Computed values

formula  space group  system  method  result  observed
GeScSbTe4  R3m  -0.8% biaxial strain in the (0001) plane  rev-vdW-DF2  perpendicular strain ε_⊥ along the (0001) normal 0.780 %  -
hexagonal calcium gallium nitride Ca₆GaN₅  P6₃/mcm  -  PBE  mean atomic volume 18 Å³/atom  -
rhombohedral YCl₃ (yttrium chloride)  R3̄  at 1 GPa  r2SCAN+D3(BJ)  directionally averaged hole effective mass (harmonic mean) 1.204 m0  -
rock-salt PbTe  Fm-3m  -  HSE06@PBE  theoretical min. direct gap 1.143 eV  smallest direct gap = 0.32 eV (rocksalt, 300 K, direct)